Computed values

[r2SCAN+rVV10] shorted PbZr₀.₅Ti₀.₅O₃-based FeCAP (P4mm phase, (001) orientation) with Pd(001) electrodes, 16 cation planes thick, ending in (Zr,Ti)O2 below and PbO above, ordered alloy, fcc Pd strained to fit the film, single domain, polarized toward the top interface, planes counted from the interface that the polarization points away from (remark: not checked against measurements): out-of-plane polar shift between the cation and anion sublattices at cation layer 13 = 0.37 Å, out-of-plane polar shift between the cation and anion sublattices at cation layer 14 = 0.50 Å, out-of-plane polar shift between the cation and anion sublattices at cation layer 15 = 0.37 Å, out-of-plane polar shift between the cation and anion sublattices at cation layer 16 = 0.56 Å
[DD-PBE0 on HSE06 geometries] HfO₂ (hafnium(IV) oxide) (Pca2₁), pair made of a substitutional magnesium impurity at the hafnium site and a substitutional magnesium impurity at the hafnium site, charge -1, spin 1/2, about C1 symmetry, nucleus: Mg with 6 O at 2.05 to 2.30 Å, part of the defect, 3.19 Å from the atom with the most spin (remark: this charge is never the stable one; the electron may be partly the host's own; the isotropic part lacks core polarization): isotropic HFCC of magnesium-25 = -0.97 MHz, anisotropic ²⁵Mg hyperfine coupling constant b (A∥ = a + 2b) = -0.53 MHz
[HSE06 hybrid DFT] rutile TiO2 (P42/mnm), Pd on Ti's site, charge +2, spin 1, about Cs symmetry, nucleus: O with 3 Ti at 1.91 to 2.04 Å, 2.76 Å from the atom with the most spin, mean of 4 alike (remark: a lower, rearranged state exists): ¹⁷O Fermi contact term = -1.51 MHz, ¹⁷O anisotropic HFCC A_aniso (A∥ = A_iso + 2A_aniso) = -1.89 MHz, e²qQ/h for ¹⁷O = 1.46 MHz, EFG asymmetry parameter η = 0.81, local spin population from Voronoi analysis = 0.019 electrons, atomic s spin population ρ_s (PAW sphere) = 0.001 electrons
[r2SCAN+rVV10//rev-vdW-DF2] MoO₂Cl₂* → MoO₂Cl* + Cl* on Si-terminated tetragonal MoSi₂(112) with 4.8 Cl/nm² preadsorbed, in-plane cell area 1.24 nm² (remark: the same calculation in rev-vdW-DF2 missed its lab check on clean surfaces' barriers; the surface itself rearranges; the layer rearranges into a higher form than its reference, and a lower one may exist; no saddle, as the path falls straight to the products; the top lies below the separated reactants or products): barrier along the proposed path, relative to the adsorbed reactant = -0.16 eV, highest energy on the proposed pathway, relative to the vapor-phase reactant = -2.72 eV
[r2SCAN meta-GGA] N vacancy near the SiO₂/GaN interface, polar faces of GaN, 3.9 Å into the GaN from interface 1, the Ga face, (0001), of GaN against SiO2, total charge +1, reaction: the N vacancy + H2 → 2 H on its cations (remark: one path at one site in one model; the H2 is bound to the site; not checked against measurements): E_a (forward) = 0.05 eV
[r2SCAN meta-GGA] single hydrogen atom at an oxygen vacancy site in a-SnO₂, charge state +1, H bonded to two Sn atoms (1.88 and 1.97 Å), closest O 2.60 Å away from H (remark: a learned potential made the glass; this method's wavenumbers just missed their lab check): highest harmonic vibrational frequency of H = 1444 cm-1, net Bader charge of H = -0.46 e
[RPBE//rev-vdW-DF2] overall reaction ZrI₄(g) + 2 Si₂H₆(g) = ZrSi₂(s) + 2 SiI₂(g) + 6 H₂(g) (remark: this method missed its lab check, putting depositions too far uphill): ΔE_el for the reaction = 2.87 eV, ΔG_rxn (200 °C, each gas at 1 bar) = -0.10 eV, ΔG_rxn (300 °C, each gas at 1 bar) = -0.65 eV, ΔG_rxn (400 °C, each gas at 1 bar) = -1.21 eV
[HSE06 on r2SCAN geometries] AlN (P63mc), Ti on Al's site at the threading edge (a-type) dislocation, Burgers vector 1/3⟨11-20⟩, line along [0001], glide plane (1-100), core structure: 4 ring, one defect per 10.0 Å of line (remark: the same calculation in r2SCAN missed its lab check in Si; the clean core has a lower form, which was corrected for): defect–dislocation interaction energy, attraction counted as positive, Fermi energy 0.5 eV above the valence band edge = 0.96 eV, defect–dislocation interaction energy, attraction counted as positive, Fermi energy 3.72 eV above the valence band edge = 2.00 eV
[rev-vdW-DF2] Mo(acac)3(ads) on Mo(110) at a precoverage of 9.1 O nm⁻², 1.75 nm² cell, acac: acetylacetonate (remark: this method missed its lab check on clean surfaces): energy of adsorption (negative = exothermic) = -4.54 eV, change in adsorption energy relative to the clean surface (positive = weaker binding) = 2.29 eV
[r2SCAN meta-GGA] InP (indium monophosphide) (F4̄3m), oxygen on the phosphorus site at the undissociated screw dislocation, Burgers vector 1/2⟨110⟩, line along ⟨110⟩, core structure: glide set, reconstructed with a double period, one defect per 16.7 Å of line (remark: this method missed its lab check in Si): defect–dislocation interaction energy, attraction counted as positive, Fermi energy 0.25 eV above the valence band edge = 1.25 eV, defect–dislocation interaction energy, attraction counted as positive, Fermi energy 0.93 eV above the valence band edge = 1.78 eV
[r2SCAN+rVV10] vitreous TiSi₂O₆, one H2O molecule, at one cell's bottleneck, in a ring of 5 Ti, 7 Si and 12 O atoms, centred 1.82 Å from the nearest atom of the undisturbed glass, closest contact H to O 2.02 Å (remark: a learned potential made the glass; one of the path's saddles is unconfirmed, so the barrier may be too low; a lower path may be missing): length of the jump through the saddle point = 2.9 Å, largest net host-atom displacement for the hop across the barrier = 0.8 Å, diffusion barrier of that individual hop from its less stable site, with coarser settings = 0.33 eV, activation energy for that single hop out of the deeper well (coarser computational settings) = 0.82 eV
[harmonic transition-state theory on RPBE//rev-vdW-DF2] reaction Ti(N(CH3)2)3(Cp)* → Ti(cyclo[CCHCHCHCH])(N(CH3)2)3* + H* on Si-terminated C54-TiSi2(111) precovered with 7.7 CH3 per nm², in-plane cell area 1.82 nm² (remark: the barrier may be too high, as the path starts above the reactants' lowest state; the surface itself rearranges; the layer rearranges into a higher form than its reference, and a lower one may exist; may be too fast, as any rise to the separated fragments isn't counted): log10 of the unblocked reaction probability per gas-surface encounter at 300 °C (no blocking by the layer) = -59.8
[LAK on r2SCAN geometries] amorphous multicomponent oxide with In, Ga and Zn cations in a mole ratio of 1:3:6, Zn atom (bonded to 4 O at 1.92 to 2.05 Å) (the higher in coupling of 2 such), defect-free, melt-quenched sample 7 (remark: such values missed their lab check; a learned potential made the glass): ⁶⁷Zn quadrupole coupling constant (C_Q) = 27.9 MHz
[HSE06 on r2SCAN geometries] amorphous multicomponent oxide with In, Ga and Zn cations in a mole ratio of 3:2:1, O atom (bonded to 2 In and 2 Zn; to 3 In and 1 Zn without the defect; 3.81 Å from the defect) at an O vacancy holding one H (charge -1; as H on metal; the missing O was bonded to 1 In, 1 Ga and 2 Zn; nearest metals Ga at 1.8 Å, Zn at 2.1 Å, In at 2.4 Å, Zn at 2.7 Å and Ga at 3.2 Å) (remark: such values missed their lab check; a learned potential made the glass; it may ionize in a larger cell; metals trap two of the electrons, and in HSE06 such forms are almost never as stable as charge +1): NQCC C_Q for ¹⁷O = 2.77 MHz
[r2SCAN meta-GGA] O-vacancy defect near the interface of an amorphous HfO₂ film on amorphous SiO₂ (model #2), 1.2 Å into the amorphous SiO2 from interface 1, total charge 0, reaction: Si-Si + H2O → Si-OH + H-Si (remark: one path at one site in one model; not checked against measurements): E_a (forward) = 2.01 eV, reverse reaction barrier = 2.28 eV, energy difference between final and initial states, E_f − E_i = -0.27 eV
[PBE0-D3(BJ)/SMD//B3LYP-D4] HF₂⁻/NH₄⁺ etching of the Ge-H bond of the GeH₂(GeH₃)-H cluster (model for Ge) in water, 1 M pre-complexed etchant, +3 explicit H2O, direct reaction, no adduct formed (remark: this method missed its lab check): Gibbs free energy of the reactant complex relative to the separated reactants at 25 °C = 21.5 kJ mol⁻¹, relative Gibbs free energy of the TS for Ge–F formation, Ge–H cleavage and H transfer at 25 °C (separated reactants = 0) = 123.6 kJ mol⁻¹, ΔG_PC relative to isolated reactants (T = 25 °C) = 31.3 kJ mol⁻¹
[optB88-vdW//rev-vdW-DF2] CH₂C(CH)CH₂ on Hf/N-terminated HfN(100) (remark: the same calculation in rev-vdW-DF2 missed its lab check): E_form using CH₄ gas and H₂ gas as references = 3.28 eV
[transition-state theory with Eckart tunneling on ωB97M-V//ωB97X-D3(BJ)] the gas-phase ligand exchange Sb(N(CH3)2)3 + BH3 → SbH(N(CH3)2)2 + BH2N(CH3)2 (remark: not checked against measurements; in ωB97M-V at 300 °C it's limited by collisions, so only an upper bound; overstated, as the saddle lies below the reactants): base-10 logarithm of the limiting high-pressure rate constant k_∞ in cm³ molecule⁻¹ s⁻¹ at 100 °C = -9.2, base-10 logarithm of the limiting high-pressure rate constant k_∞ in cm³ molecule⁻¹ s⁻¹ at 200 °C = -9.2, base-10 logarithm of the limiting high-pressure rate constant k_∞ in cm³ molecule⁻¹ s⁻¹ at 300 °C = -9.1, base-10 logarithm of the limiting high-pressure rate constant k_∞ in cm³ molecule⁻¹ s⁻¹ at 400 °C = -9.1
[LAK on r2SCAN geometries] amorphous GaZnO_x (Ga/Zn = 2/1), O atom (bonded to 2 Ga and 1 Zn; 2.81 Å from the defect) at an O vacancy holding one H (charge -1; as H on metal; the missing O was bonded to 2 Ga and 1 Zn; nearest metals Ga at 1.7 Å, Zn at 2.0 Å, Ga at 2.5 Å, Zn at 3.0 Å and Ga at 3.1 Å) (remark: such values missed their lab check; a learned potential made the glass; metals trap two of the electrons): NQCC C_Q for ¹⁷O = 4.86 MHz
[HSE06-D3(BJ)//r2SCAN+rVV10] Ge(111), with one Br on each top Ge atom, etch step (*Ge)2GeBr2 → the surface without it + GeBr2(g) (GeBr2 leaving; once the site has reacted with 1 HBr), 1.25 nm² cell (remark: not checked against measurements; includes the relief of any strain from the step before; includes the strain of a crowded layer): E(adsorbed products) − E(reactants), before desorption = 0.23 eV
[r2SCAN molecular dynamics] dimerized Si₀.₅Ge₀.₅(100) (2×1) with one H adsorbed on every dimer atom, one impact of a neutral 25 eV Ar atom, polar angle 0°, aim 0.1 Å from highest Si, trajectory clearing H at 1.4 Å above the top by 0.50 Å and Si at the top by 0.10 Å, T_slab = 0 K, depth origin at the host's highest atom, positive downward (remark: one trajectory, not a mean): substrate kinetic energy E_k at 33.4 fs = 7.23 eV, substrate kinetic energy E_k at 67.3 fs = 11.60 eV, substrate kinetic energy E_k at 143.3 fs = 4.68 eV, substrate kinetic energy E_k at 212.4 fs = 4.71 eV, substrate kinetic energy E_k at 329.6 fs = 5.32 eV, substrate kinetic energy E_k at 405.4 fs = 5.36 eV
[rev-vdW-DF2] reaction Cu(CH3N(CH2)CH2CH(CH3)O)(dmap)* → Cu(dmap)* + CH3N(CH2)CH2CH(CH3)O* on Al/Cu-terminated θ-CuAl2(101), dmap: 1-dimethylamino-2-propoxide (remark: this method puts whole depositions too far uphill; the surface itself rearranges): reaction energy relative to isolated adsorbed species, without coadsorbate interactions = -1.18 eV
[RPBE//rev-vdW-DF2] H₂O adsorbed on the Ru(101̄5) surface with 1.8 preadsorbed EtCp ligands per nm², in-plane cell area 1.69 nm² (remark: the same calculation in rev-vdW-DF2 missed its lab check on clean surfaces): energy of adsorption (negative = exothermic) = -0.06 eV
[TASK on r2SCAN geometries] ZnTe (F-43m) with Li on 3.12% of the Zn sites (5.6×10²⁰ cm⁻³), periodic array of neutral dopants, at the undoped r2SCAN+rVV10 lattice, no spin-orbit coupling (remark: not checked against measurements): penetration of the Fermi level into the valence band of the impurity-free host with as many holes in a uniform negative background = 0.164 eV
[ωB97X-D3(BJ)] product complex of the gas-phase protolysis W((CH3)3CN)2(N(CH3)2)2 + N2H4 → W((CH3)3CN)2(N(CH3)2)(NH2NH) + HN(CH3)2, S = 0: H–N separation for the bond created by the reaction = 1.03 Å, MBO of the H–N bond that forms in the reaction = 0.90
[optB88-vdW//rev-vdW-DF2] reaction Ir(cyclo[CH₂CH₂CHCHCH₂CHCHCH])(EtCp)* → Ir(EtCp)* + cyclo[CH₂CH₂CHCHCH₂CHCHCH]* on Ir(100) (remark: this method puts whole depositions too far uphill; an adsorbate's ring lies on the surface, and has nearly left its metal): reaction energy relative to isolated adsorbed species, without coadsorbate interactions = -1.18 eV
[HSE06 hybrid DFT] wurtzite gallium mononitride, pair made of a substitutional manganese impurity at the gallium site and a substitutional aluminum impurity at the gallium site, charge +1, spin 3/2, about C1 symmetry, nucleus: Al with 4 N at 1.88 to 1.90 Å, part of the defect, 3.21 Å from the atom with the most spin (remark: the isotropic part lacks core polarization): ²⁷Al principal hyperfine constant A_ii (smallest in magnitude) = 5.18 MHz, intermediate-magnitude principal value of the ²⁷Al hyperfine tensor = 5.79 MHz, largest-magnitude principal value of the ²⁷Al hyperfine tensor = 7.78 MHz
[rev-vdW-DF2//r2SCAN+rVV10] initially unmodified, bare monoclinic WO₃(001) in which 5.5 O per square nanometre have each given way to 2 Cl, surface area of 1.08 nm² per cell (remark: a rebuilt layer, which a real surface needn't reach): ΔE_vac vs. the unmodified surface (referenced to the potential deep in the slab) = 0.10 eV
[ωB97X-D3(BJ)] protonolysis reaction TiHI₃(g) + H₂(g) → TiH₂I₂(g) + HI(g): length of the newly formed Ti–H bond in the first product = 1.67 Å, Mayer bond order (MBO) of the newly formed Ti–H bond in the first product = 0.98, Hirshfeld charge of Ti in the first product = 0.34 e, newly formed H–I bond distance in product 2 = 1.61 Å, Mayer bond order (MBO) of the newly formed H–I bond in the second product = 0.99
[one-shot HSE06 on r2SCAN+rVV10 orbitals and geometries] substrate-free ZrO₂ film with a thickness of 7 cation layers, cut parallel to the (101) plane of the polar Pca21 crystal, polar axis along c, clean surfaces (remark: not checked against measurements; it may have no barrier to the lower form; only metastable; the k-mesh can miss a band edge): E_ea (positively polarised face) = 1.31 eV
[harmonic transition-state theory on RPBE//rev-vdW-DF2] Al(CH₃)* → Al* + CH₃* on the Al-terminated Ni₂Al₃(101̄1) surface (remark: the barrier may be too low, as DFT didn't follow the whole path): log10(k_1/s⁻¹), forward step, T = 200 °C = 2.3, log10(k_1/s⁻¹), forward step, T = 300 °C = 4.0, log10(k_1/s⁻¹), forward step, T = 400 °C = 5.2, log10 of the backward rate constant in site⁻¹ s⁻¹ at 300 °C and unit coverages = 3.5
[RPBE on r2SCAN geometries] NbN (niobium(III) nitride) (P6̄m2), substitutional antimony impurity at the nitrogen site, chemical potentials bounded by the elemental phases or spontaneous vacancy formation, competing compounds not considered (remark: not checked against measurements): dissolution energy of Sb from bulk Sb (Nb-rich) = 7.32 eV, dissolution energy of Sb from bulk Sb (N-rich) = 9.23 eV